1. Be₄SiO₃N₂ (Cmc2₁): DFT-r2SCAN compression modulus 222 GPa
2. FeAl₂Ge (I4mm): DFT-r2SCAN ρ 4.54 g/cm³, decomposition energy (negative if stable) 205 meV per atom, cohesive energy 3.92 eV atom⁻¹, DOS at the Fermi level 0.33 per eV per atom
3. AgRuS₃ (Pca2₁): r2SCAN+rVV10 formation enthalpy -0.32 eV atom⁻¹
4. double perovskite La₂CoIrO₆: r2SCAN+U compression modulus 170 GPa